Calculated properties

DFT-HSE06 gives an O vacancy near the interface of SiO2 on Si3N4 (model 2) (1.3 Å into the amorphous SiO2 from interface 1, at a site bonded to 2 Si) (remark: one site in one model; shallow levels aren't counted; includes a wider rearrangement of the stack) a stable charge with the Fermi level at the VBM of amorphous Si3N4 of 0.00 e and a stable charge with the Fermi level at the CBM of amorphous Si3N4 of -2 e.